DFT results

Calculations on AgCu7 (No. 123) with r2SCAN+SOC yield a calculated energy gap of 0.00 eV.
Calculations on Au2InGaTe4 (No. 82) (at 8 GPa) with HSE06 yield a calculated direct band gap of 0.640 eV.